Calculated properties

Q: What does r²SCAN+rVV10 shifted to the HSE06 gap give for C₁₆H₁₄O₄S in P1̄, No. 2?
A: The refractive index for 589 nm light polarised at an angle of 26° to the a-axis is 1.60, the refractive index (589 nm, 8° from c) is 1.85 and the n(589 nm) at 27° from the b axis is 1.92.

Task: estimate the r²SCAN+rVV10 shifted to the HSE06 gap result for Er₂ScTe₆Tl₃ in C2/m, No. 12.
Answer: index of refraction for b-polarized light (589 nm) 3.58, refractive index for 589 nm light polarised at an angle of 4° to the a-axis 3.58 and 589 nm index of refraction with vibration direction nearly normal to (001) 3.63

Task: estimate the r²SCAN+rVV10 shifted to the HSE06 gap result for AsNb₂Rb₃Se₁₁ in Cc, No. 9.
Answer: index of refraction for b-polarized light (589 nm) 2.99, refractive index (589 nm, 39° from c) 3.17 and refractive index for 589 nm light polarised at an angle of 29° to the a-axis 3.63

Task: estimate the r²SCAN+rVV10 shifted to the HSE06 gap result for Cs₂S₆Sc₂U in C2/m, No. 12.
Answer: RI (λ = 589 nm, ⊥ ab plane) 2.09, refractive index for 589 nm light polarised at an angle of 23° to the a-axis 2.28 and n(589 nm) at 23° from the b axis 2.30

Q: What does r²SCAN+rVV10 shifted to the HSE06 gap give for Na4Y3UTe8 in R-3m?
A: The ordinary-ray index of refraction at a wavelength of 589 nm is 2.60 and the n_c(589 nm) is 2.50.

Task: estimate the r²SCAN shifted to the HSE06 gap result for CuS₄TlTm₂ in Cmcm, No. 63.
Answer: refractive index n along [100] at λ = 589 nm 2.76, index of refraction for b-polarized light (589 nm) 2.72 and n_c(589 nm) 2.78

Task: estimate the r²SCAN+rVV10 shifted to the HSE06 gap result for Br₈Ga₂Pt in C2/m, No. 12.
Answer: refractive index (589 nm, 30° from c) 1.95, index of refraction for b-polarized light (589 nm) 1.98 and refractive index for 589 nm light polarised at an angle of 35° to the a-axis 2.14

Q: What does r²SCAN+U+rVV10 shifted to the HSE06 gap give for Br₈Co₂Np in C2/m, No. 12?
A: The index of refraction for b-polarized light (589 nm) is 2.14, the refractive index for 589 nm light polarised at an angle of 45° to the a-axis is 2.32 and the refractive index (589 nm, 42° from c) is 2.45.

Task: estimate the r²SCAN+rVV10 shifted to the HSE06 gap result for hexagonal Rb3Bi in P63/mmc.
Answer: ordinary-ray index of refraction at a wavelength of 589 nm 2.15 and n_c(589 nm) 2.36

Task: estimate the r²SCAN+rVV10 shifted to the HSE06 gap result for AgAl₅Se₈ in P4̄2m, No. 111.
Answer: ordinary-ray index of refraction at a wavelength of 589 nm 2.51 and n_c(589 nm) 2.55

Task: estimate the r²SCAN shifted to the HSE06 gap result for F₄NaTl in P3₁21, No. 152.
Answer: ordinary-ray index of refraction at a wavelength of 589 nm 1.63 and n_c(589 nm) 1.60

Q: What does r²SCAN+rVV10 shifted to the HSE06 gap give for C₄H₁₄MnN₈O₆ in P1̄, No. 2?
A: The n(589 nm) at 15° from the b axis is 1.47, the refractive index (589 nm, 27° from c) is 1.83 and the refractive index for 589 nm light polarised at an angle of 39° to the a-axis is 2.24.

Q: What does r²SCAN shifted to the HSE06 gap give for GeLi₂O₃ in C2/m, No. 12?
A: The RI (λ = 589 nm, ⊥ ab plane) is 1.77, the index of refraction for b-polarized light (589 nm) is 1.81 and the refractive index n along [100] at λ = 589 nm is 1.81.
In experiments on GeLi2O3 (Cmc21), the refractive index is 1.7 (at 589 nm).

Task: estimate the r²SCAN+rVV10 shifted to the HSE06 gap result for C₈H₉N₃ in P2₁/c, No. 14.
Answer: index of refraction for b-polarized light (589 nm) 1.79, refractive index for 589 nm light polarised at an angle of 10° to the a-axis 1.85 and 589 nm index of refraction with vibration direction nearly normal to (001) 2.01

Task: estimate the r²SCAN+U shifted to the HSE06 gap result for KFeCl3 in Pnma.
Answer: refractive index n along [100] at λ = 589 nm 1.78, index of refraction for b-polarized light (589 nm) 1.80 and n_c(589 nm) 1.80

Q: What does r²SCAN shifted to the HSE06 gap give for B₄H₁₆LiMgRb in Aea2, No. 41?
A: The refractive index n along [100] at λ = 589 nm is 1.56, the index of refraction for b-polarized light (589 nm) is 1.54 and the n_c(589 nm) is 1.55.

Task: estimate the r²SCAN+rVV10 shifted to the HSE06 gap result for BiRb₂Te₄U in P2/m, No. 10.
Answer: refractive index for 589 nm light polarised at an angle of 4° to the a-axis 2.56, 589 nm index of refraction with vibration direction nearly normal to (001) 2.71 and index of refraction for b-polarized light (589 nm) 2.73

Q: What does r²SCAN shifted to the HSE06 gap give for AsLaO₃ in P2₁/m, No. 11?
A: The refractive index (589 nm, 9° from c) is 2.12, the index of refraction for b-polarized light (589 nm) is 2.15 and the index of refraction at 589 nm approximately perpendicular to the bc-plane is 2.17.

Q: What does r²SCAN+rVV10 shifted to the HSE06 gap give for CsPbHoBr6 in P312?
A: The ordinary-ray index of refraction at a wavelength of 589 nm is 1.90 and the n_c(589 nm) is 1.85.

Task: estimate the r²SCAN+rVV10 shifted to the HSE06 gap result for F₆SnZr in Cmme, No. 67.
Answer: refractive index n along [100] at λ = 589 nm 1.79, index of refraction for b-polarized light (589 nm) 1.77 and n_c(589 nm) 1.74

Q: What does r²SCAN+rVV10 shifted to the HSE06 gap give for C₁₁H₉N₅O₆ in P1̄, No. 2?
A: The refractive index for 589 nm light polarised at an angle of 40° to the a-axis is 1.53, the refractive index (589 nm, 43° from c) is 2.06 and the n(589 nm) at 22° from the b axis is 2.21.

Q: What does r²SCAN shifted to the HSE06 gap + spin-orbit coupling give for Br₈Cs₃PbTl₃ in R3̄m, No. 166?
A: The ordinary-ray index of refraction at a wavelength of 589 nm is 1.97 and the n_c(589 nm) is 1.94.

Task: estimate the r²SCAN shifted to the HSE06 gap result for BaCN₂ in P3₁21, No. 152.
Answer: ordinary-ray index of refraction at a wavelength of 589 nm 2.01 and n_c(589 nm) 1.96

Q: What does r²SCAN+U shifted to the HSE06 gap give for CaMnO₇P₂ in P1̄, No. 2?
A: The index of refraction at 589 nm approximately perpendicular to the bc-plane is 1.68, the refractive index (589 nm, 4° from c) is 1.69 and the n(589 nm) at 9° from the b axis is 1.70.